Calculated properties

We ran HSE06 (relaxed in HSE06) on a-In-Sn-Zn-O (In:Sn:Zn = 4:1:1) containing an H_i defect (remark: a learned potential made the glass; probably too shallow; leaves out levels buried in the valence band) and found that its inter-site standard deviation of the occupied Kohn-Sham eigenvalue of H, charge -1 is 0.13 eV.